Calculated properties

According to a mean-field microkinetic model on rev-vdW-DF2 (worse than guessing on published processes), thermal ALD of Ir on Ir(100) using Ir(EtCp)(CHD) and O3 (doses: 10 Pa for 2 s then 100 Pa for 10 s, with 5 s purges, chd: 1,3-cyclohexadiene) (remark: this model missed its lab check; the model has no sink for the precursor's carbon, so any that stays limits growth; by-products leave only because the model's crowding weakens their binding; self-limited growth) has a net Ir gain per ALD cycle at a substrate temperature of 100 °C of 0.35 atoms/nm², a net Ir gain per ALD cycle at a substrate temperature of 200 °C of 2.6 atoms/nm² and a net Ir gain per ALD cycle at a substrate temperature of 300 °C of 1.9 atoms/nm². According to rev-vdW-DF2, Nb_5 cluster on β-Si3N4(10-10) with 4.5 NH2 and 4.5 NH groups per nm² (lowest form found, unreacted with the surface) (remark: the same calculation in r2SCAN+rVV10 missed its lab check; rests on an intact structure that is metastable against reacting with the surface) has an energy gain per atom on clustering of isolated adatoms (positive if clustering is favourable) of 3.01 eV, an E_f/atom, referenced to the bulk metal of 2.51 eV and a dissociation energy into adsorbed 3-atom and 2-atom clusters of 4.03 eV. According to LAK on r2SCAN geometries, a Zn atom (bonded to 5 O; 3.61 Å from the defect) at an O vacancy holding one H (charge +1; as H on metal; the missing O was bonded to 1 Ga and 3 Zn; nearest metals Zn at 1.8 Å, Zn at 1.9 Å, Zn at 2.8 Å, Ga at 3.0 Å and Zn at 3.2 Å) in amorphous gallium-zinc oxide (1:2 Ga:Zn) (remark: such values missed their lab check; a learned potential made the glass; includes a lasting rearrangement of the glass) has a ⁶⁷Zn NMR quadrupolar coupling parameter C_Q of 14.8 MHz. At the optB88-vdW on rev-vdW-DF2 geometries level, an ordered monolayer of the alcohol C4H10O (R-OH → RO* + H*, R = butyl, H* on a surface anion) on bare (110) surface of RuO2 (2.55 molecules per nm², 1 per cell) (remark: not checked against measurements; r2SCAN+rVV10's magnetism here may be an artefact; noisy by about 0.05 eV) shows a work function of the bare surface of 5.75 eV. At the ωB97X-D3(BJ) level, the transition state for the gas-phase protolysis reaction Ti(CH3O)F3 + CH3OH → Ti(CH3O)2F2 + HF (singlet path) shows a magnitude of the imaginary vibrational frequency of 532 1/cm and a total Hirshfeld charge of the reactant 1 fragment of -0.09 e. At the PBEsol ΔSCF on r2SCAN+rVV10 geometries level, a Si atom (bonded to 2 H and 2 N, and to 3 Ru of the surface) of intact adsorbed SiH2(NEt2)2 on 1 ML H(fcc)/Ru(0001) (coverage 0.63 per nm²) (remark: its lab check passed, but had no case like this; at best metastable, as a reacted form is lower) shows a Si 2p3/2 binding energy (referenced to the Fermi level, calibrated to one measured line) of 100.61 eV. At the LAK on r2SCAN geometries level, an O atom (bonded to 3 In and 1 Ga; 3.20 Å from the defect) at an O vacancy holding two H (charge 0; as two H on metals; the missing O was bonded to 1 In and 2 Ga; nearest metals Ga at 2.0 Å, Ga at 2.2 Å, In at 2.7 Å, In at 3.4 Å and In at 3.6 Å) in In-Ga-Zn oxide (amorphous, 3:1:1 metal atomic ratio) (remark: such values missed their lab check; a learned potential made the glass) shows a C_Q (e²qQ/h) of ¹⁷O of 3.62 MHz. According to RPBE-D3//r2SCAN+rVV10, Zr(NEtMe)4 adsorbed on α-cristobalite SiO2(101) with 4.9 F per nm² (coverage 0.61 per nm², intact) (remark: not checked against measurements) has an E_ad (negative values indicate attraction to the surface) of -0.68 eV. According to TASK, an O vacancy with added 2 H near the interface of orthorhombic Hf0.5Zr0.5O2(100) on amorphous Al2O3 (0.7 Å into the amorphous Al2O3 from interface 1) (remark: one site in one model; shallow levels aren't counted; the passivant doesn't stay bonded at the defect) has a stable charge q for E_F at the VBM of orthorhombic Hf0.5Zr0.5O2 of 4 e and a stable charge state with the Fermi level at the CBM of orthorhombic Hf0.5Zr0.5O2 of 0.00 e. At the DD-RSH-CAM level, a Pt_B center in cubic boron nitride (remark: spin-orbit coupling matters here, and is left out; less sure for a partly filled d or f shell; a charge may not be stable) shows a transition level ε(3+/2+) measured from the VBM of 0.05 eV and a transition level ε(3+/2+) measured down from the CBM of 6.49 eV. At the HSE level, an Y_Al center in ordered Ga0.5Al0.5Sb (space group P-4m2) (an ordered alloy) shows a sole stable charge state of 0.00 e. At the r2SCAN+rVV10 level, one Y atom on suspended single-layer 1T-PtS2 with a closest-spaced pair of V_S, one per face (at the transition state for passing through) shows a distance of the atom from the monolayer mid-plane of 1.26 Å, a Bader partial charge of yttrium of 1.91 e, an Y magnetic moment (Hirshfeld) of 0.05 μB, a total magnetic moment of 1 μB, a minimum Y–S distance of 2.60 Å and a minimum Y–Pt distance of 2.73 Å. According to HSE06 at r2SCAN's lattice, B on Si's site next to Sb on Si's site in zinc-blende SiGe (space group F-43m) (an ordered alloy, charge 0, Cs symmetry, local vibrational mode: the highest of 3) has a harmonic vibrational frequency (64-site supercell, single k-point) of 577 1/cm. According to rev-vdW-DF2, the reaction CHCCHCHCC* + O* → CCCHCHCC* + OH* on the Rh(100) surface has a d_TS(C-H), breaking bond of 1.36 Å, a H–O distance in the transition state, forming bond of 1.30 Å, a TS imaginary mode frequency with a frozen slab (absolute value) of 1563 1/cm, a net QTAIM charge on the adsorbate in the transition state of -1.43 e and a ZPE(TS) − ZPE(reactant state) of -0.11 eV. At the PBEsol on HSE06 geometries level, an N dangling bond (backed by two Si) (charge 0; spin moment 1 μB; 4.4 Å into the amorphous Si3N4 from the interface; nearest its centre are N at 0.0 Å, Si at 1.7 Å and Si at 1.7 Å) in a stack of SiO2/Si3N4 (remark: atoms' shifts narrowly missed their lab check; one small model of the interface) shows an initial-state shift in the 1s binding energy of one nitrogen atom caused by the defect centered 0.0 Å away of 0.01 eV, an initial-state ΔBE(Si 2p) due to the defect (single atom, lower ΔBE of 2 site types 1.7 Å from defect center) of -0.27 eV, a defect-induced Si 2p core-level binding energy shift (initial-state approximation, single atom at 1.7 Å from the defect centre, higher-valued of 2 groups there) of -0.11 eV, an initial-state ΔBE(N 1s) due to the defect (single atom, lower ΔBE of 2 site types 2.7 Å from defect center) of -0.16 eV, a defect-induced N 1s core-level binding energy shift (initial-state approximation, single atom at 2.7 Å from the defect centre, higher-valued of 2 groups there) of 0.32 eV and an initial-state shift in the 1s binding energy of one nitrogen atom caused by the defect centered 2.8 Å away of 0.04 eV. At the TASK on r2SCAN geometries level, manganese-doped R3m InGaZnO4 with a dopant concentration of 1.4×10²¹ cm⁻³ (11.1% of the gallium sites) (crystal with Ga and Zn in separate layers, periodic array of neutral dopants, at the undoped r2SCAN lattice, no spin-orbit coupling) (remark: not checked against measurements) shows a ⟨E⟩ of the spin-majority Mn d level in the valence band w.r.t. the valence band top of -0.090 eV, a bottom of the majority-spin Mn d level in the valence band (above the valence band edge) of -0.20 eV, a top of the majority-spin Mn-d-derived valence-band states above the valence band maximum of 0.00 eV, an occupation of the majority-spin Mn d level in the valence band of 100 % and a share on Mn of the majority-spin Mn d level in the valence band of 34 %. According to optB88-vdW on rev-vdW-DF2 geometries, an ordered monolayer of the phosphonic acid C11H23O3P (R-PO(OH)2 → RPO3H* + H*, R = undec-10-enyl, H* on a surface anion) on pristine anatase TiO2(101) (remark: this kind of calculation missed its lab check; at one density or more, protons moved, so the layer isn't quite the equation's product) has a grafting density giving the lowest per-molecule energy (of 2.58, 3.45 and 5.17) of 2.58 molecules/nm². According to G0W0@ωB97X-D3(BJ)//ωB97X-D3(BJ), gaseous CdF2 (name: cadmium difluoride) has a vertical ionization energy from occupied level 1 (counted from the HOMO, degenerate levels as one) of 13.2 eV. At the HSE level, a Si vacancy near the interface of SiO2 on 4H-SiC(1-100) (1.0 Å into the 4H-SiC from interface 1, at a site bonded to 3 C + 1 O) (remark: one site in one model; the defect moves or rebonds away from this site; includes a wider rearrangement of the stack; this method missed its lab check; includes rebonding) shows an ε_vert(+2 → +1) − E_VBM of 4H-SiC of 1.75 eV, a lattice relaxation energy following the vertical +2 → +1 transition of 0.85 eV, an ε_vert(+1 → +2) − E_VBM of 4H-SiC of 0.17 eV, a lattice relaxation energy following the vertical +1 → +2 transition of 0.72 eV and an offset ΔQ of the potential energy minima in the configuration coordinate diagram, +2/+1 of 11.6 amu^½ Å. According to HSE06 on r2SCAN geometries, an O atom (bonded to 1 Ga and 2 Zn; 3.76 Å from the defect) at interstitial H (charge +1; as a hydroxyl; nearest metals Zn at 2.5 Å, Zn at 2.5 Å, Ga at 2.7 Å, Zn at 2.9 Å and Zn at 3.3 Å) in amorphous gallium-zinc oxide (1:5 Ga:Zn) (remark: such values missed their lab check; a learned potential made the glass) has a C_Q (e²qQ/h) of ¹⁷O of 4.59 MHz. According to HSE06 on r2SCAN geometries, Be-substituted GaSb (F-43m, Ga-site dopant fraction 6.25%, dopant concentration 1.1×10²¹ cm⁻³) (periodic array of neutral dopants, at the undoped r2SCAN+rVV10 lattice, no spin-orbit coupling) (remark: not checked against measurements) has an energy of the VBM above the Fermi level for the undoped host at the same hole concentration, assuming rigid bands of 0.386 eV and a density of states at the Fermi energy for a rigid-band model of the pristine host with equal hole density of 4.7e+21 per eV per cm³. According to r²SCAN, one helium atom introduced into the amorphous WSi2 structure (in one cell, at the highest saddle of the easiest endless path, with nearby atoms Si 1.68, Si 2.10, W 2.92 Å away) (remark: a learned potential made the glass) has an imaginary vibrational wavenumber of the helium atom in a frozen host matrix, lowest of three modes of 227 1/cm, a vibrational wavenumber of He in the frozen host (intermediate of three modes) of 430 1/cm and a helium vibrational wavenumber in the fixed host (highest of three modes) of 853 1/cm. According to optB86b-vdW on r2SCAN geometries, diffusion of interstitial magnesium in Ti5Si3 (pentatitanium trisilicide) (space group P63/mcm) (remark: not checked against measurements) has a migration barrier E_m (∥ [001]) of 0.99 eV, an upper bound on the barrier to 3D long-range migration, E_m of 3.55 eV and a solution energy at the highest saddle point, relative to bulk Mg of 3.57 eV. At the r²SCAN level, an O atom (of a hydroxyl; neighbours Ga at 1.97 Å (which has 4 O), Ga at 2.22 Å (5 O), Zn at 2.22 Å (5 O); H at 0.972 Å; 0.97 Å from the defect) at interstitial H (charge -1; as a hydroxyl; nearest metals Ga at 2.2 Å, Zn at 2.5 Å, Ga at 2.5 Å, Ga at 2.7 Å and Ga at 3.1 Å) in amorphous gallium-zinc oxide (5:1 Ga:Zn) (remark: not checked against measurements; a learned potential made the glass; metals trap two of the electrons; includes a lasting rearrangement of the glass; without the cell's charged background, about 0.2 eV higher per unit of positive charge; with the core hole its sign may differ) shows a ΔE_B(O 1s, initial state) with respect to the pristine-film O average of -0.19 eV and an O 1s binding energy shift without final-state effects, relative to the same atom in the absence of the defect of -0.14 eV.